compound & space group & system & method & remark & result \\
\hline
tetragonal perovskite BaTiO$_3$ & - & Cl substitutional on O, site 1b, first coordination shell 2 × Ti, average site–Ti distance 2.05 Å & DD-RSH-CAM & the perfect host is probably unstable at 0 K & distance from the Cl atom to its nearest neighbour, Ti (charge +1) 2.39 Å; displacement of the Cl atom from the lattice site (charge +1) 0.11 Å; distance from the Cl atom to its nearest neighbour, Ti (charge 0) 2.38 Å; displacement of the Cl atom from the lattice site (charge 0) 0.11 Å \\
rutile TiO$_2$ & P4$_2$/mnm, No. 136 & Cl at an interstitial site & r2SCAN & the guest may have taken a host atom's site & distance from the Cl atom to its nearest neighbour, Ti (charge +1) 2.30 Å; distance from the Cl atom to its nearest neighbour, Ti (charge -1) 2.31 Å \\